DFT results

| formula | case | functional | calculated energy band gap [eV] | measured |
|---|---|---|---|---|
| low quartz (silica) | +4.5% shear strain between [0001] and [11-20] | GLLB-SC | 9.8 | unstrained SiO2 (quartz, P3121): band gap = 9.0 eV (approximate) |